rVV10 run on NbOBrI, two-dimensional (2D) nanosheet, under an in-plane biaxial strain of +1.5% finished: E_vac − E_VBM = 5.46 eV
r2SCAN run on MoSSe, sheet (remark: doubtful) finished: E_vac − E_VBM = 5.65 eV
PBE run on ordered Sb2Se0.5Te2.5, two-dimensional (2D) nanosheet, under an in-plane biaxial strain of +2% finished: E_vac − E_VBM = 5.08 eV
PBEsol run on Bi3SbTe6, sheet finished: E_vac − E_VBM = 5.23 eV
PBEsol run on ordered MoSe1.5Te0.5, two-dimensional (2D) nanosheet (remark: doubtful) finished: E_vac − E_VBM = 4.98 eV
HSE06 run on BiCl3, sheet, -1.6% uniaxial strain in its plane, at right angles to a shortest lattice vector finished: E_vac − E_VBM = 8.53 eV
HSE06@PBE run on Pb2SSe, sheet, +2% uniaxial strain in its plane, at right angles to a shortest lattice vector (remark: doubtful) finished: E_vac − E_VBM = 4.74 eV
LDA run on BiSbTe3, sheet, +3.2% biaxial strain in its plane finished: E_vac − E_VBM = 5.49 eV
SCAN run on Sn2SO, two-dimensional (2D) nanosheet, under an in-plane biaxial strain of -2% (remark: doubtful) finished: E_vac − E_VBM = 5.17 eV
WC run on BiSb3Se6, sheet, +0.75% biaxial strain in its plane finished: E_vac − E_VBM = 5.70 eV
WC run on In2GaSe3, sheet finished: E_vac − E_VBM = 5.65 eV
PBEsol run on ScCl3, two-dimensional (2D) nanosheet finished: E_vac − E_VBM = 8.13 eV
LDA run on InSb3Se3Te3, sheet, on the lattice of BiSb3Se3Te3 (remark: doubtful) finished: E_vac − E_VBM = 5.49 eV
PW91 run on AsI3, two-dimensional (2D) nanosheet finished: E_vac − E_VBM = 6.11 eV
PBE+D3(BJ) run on GaSe, two-dimensional (2D) nanosheet finished: E_vac − E_VBM = 5.90 eV
PBE run on ordered W0.5Mo0.5O3, two-dimensional (2D) nanosheet (remark: doubtful) finished: E_vac − E_VBM = 8.13 eV
HSE06@PBE run on CdI2, two-dimensional (2D) nanosheet, under an in-plane biaxial strain of -1.5% finished: E_vac − E_VBM = 6.70 eV
vdW-DF-cx run on GeSb2S4, two-dimensional (2D) nanosheet (remark: doubtful) finished: E_vac − E_VBM = 5.11 eV
PBEsol run on Bi2SeTe2, sheet (remark: doubtful) finished: E_vac − E_VBM = 5.87 eV
LAK run on RuNiCl6, sheet finished: E_vac − E_VBM = 6.62 eV
HSE06@PBE run on GeI2, two-dimensional (2D) nanosheet finished: E_vac − E_VBM = 6.13 eV
PBE run on ordered HfSe1.5S0.5, two-dimensional (2D) nanosheet, uniaxial strain of +1.6% parallel to the shortest primitive vector, no Poisson relaxation finished: E_vac − E_VBM = 5.74 eV
PBE0@PBE run on BO2N, two-dimensional (2D) nanosheet, uniaxial strain of +1% in the sheet plane, transverse to the shortest primitive vector (remark: doubtful) finished: E_vac − E_VBM = 9.06 eV
MS2 run on MoSe2, two-dimensional (2D) nanosheet finished: E_vac − E_VBM = 5.46 eV
PBEsol run on As2Se3, two-dimensional (2D) nanosheet, uniaxial Δa/a_0 = +0.8%, with a the shortest lattice vector finished: E_vac − E_VBM = 5.25 eV
PBE run on AgBiCl4, two-dimensional (2D) nanosheet, uniaxial strain of +4% parallel to the shortest primitive vector, no Poisson relaxation finished: E_vac − E_VBM = 6.65 eV
WC run on WTe2, sheet, +2% biaxial strain in its plane finished: E_vac − E_VBM = 4.78 eV
HSE06@PBE run on ordered GaSe0.5S0.5, two-dimensional (2D) nanosheet, under an in-plane biaxial strain of -0.5% (remark: doubtful) finished: E_vac − E_VBM = 6.63 eV
TPSS run on As4Se4BrClI2, two-dimensional (2D) nanosheet, uniaxial Δa/a_0 = +0.75%, with a the shortest lattice vector finished: E_vac − E_VBM = 5.38 eV
HSE06@PBE run on BiSbIBr5, two-dimensional (2D) nanosheet (remark: doubtful) finished: E_vac − E_VBM = 7.29 eV
r2SCAN run on TiSSe, two-dimensional (2D) nanosheet, ε_yy = +2.4%, other strain components zero, y in-plane and ⊥ shortest lattice vector finished: E_vac − E_VBM = 5.58 eV
LDA+SOC run on ordered W0.5Mo0.5Te2, two-dimensional (2D) nanosheet, under an in-plane biaxial strain of -1.2% finished: E_vac − E_VBM = 4.83 eV